| formula | system | functional | remark | energy change on reactive adsorption of the gas-phase molecule (negative if exothermic) [eV] |
|---|---|---|---|---|
| HNCO adsorbed on the α-cristobalite SiO2 (101) surface (4.9 single silanols nm⁻²) | coverage 0.61 per nm², reacted: CH2NO2 (with OH from the surface, on Si) | RPBE-D3//r²SCAN+rVV10 | the same calculation in r2SCAN+rVV10 missed its lab check; other products may be lower | -0.24 |
| EtSH adsorbed on bare Si(100), with buckled dimers (p(2×2)) | coverage 0.85 per nm², reacted: split into C2H5S (on Si) and H (on Si), 1 S-H bond opened | rev-vdW-DF2//r²SCAN+rVV10 | the same calculation in r2SCAN+rVV10 missed its lab check; other products may be lower | -2.54 |
| adsorption structure of WCl6 on bare, non-hydroxylated α-Al2O3(0001) | coverage 0.73 per nm², reacted: split into WOCl5 (with O from the surface, on Al) and Cl (on Al), 1 W-Cl bond opened | ωB97M-V//r²SCAN+rVV10 | not checked against measurements; other products may be lower | -3.56 |
| SiF4 on the (001) face of fluorinated monoclinic HfO2 with 7.6 bridging F/nm² | coverage 0.95 per nm², reacted: split into SiF3 (on Hf and O) and F (on Hf), 1 Si-F bond opened | r²SCAN+rVV10 | not checked against measurements; one of several forms of this termination; the surface is metastable, as it has a lower form; other products may be lower | -1.59 |